We ran harmonic transition-state theory on RPBE//rev-vdW-DF2 on the reaction MoO(OH)F2* → MoO2F2* + H* on Mo(110) and found that its log₁₀ of the forward rate constant kf (s⁻¹) at 200 °C is 5.8, its log₁₀ of the forward rate constant kf (s⁻¹) at 300 °C is 7.1, its log₁₀ of the forward rate constant kf (s⁻¹) at 400 °C is 8.1 and its common logarithm of the rate constant of the back reaction in s⁻¹ per site, at 300 °C and unit coverages is -2.5.
When Ru(CH2CHCHCH2)* → Ru(CH2CHCHCH)* + H* on Ru(10-15) is calculated with harmonic transition-state theory on optB88-vdW//rev-vdW-DF2 (remark: the same calculation in rev-vdW-DF2 missed its lab check on barriers), the log₁₀ of the forward rate constant kf (s⁻¹) at 200 °C is 7.1, the log₁₀ of the forward rate constant kf (s⁻¹) at 300 °C is 8.1, the log₁₀ of the forward rate constant kf (s⁻¹) at 400 °C is 8.8 and the common logarithm of the rate constant of the back reaction in s⁻¹ per site, at 300 °C and unit coverages is 5.6.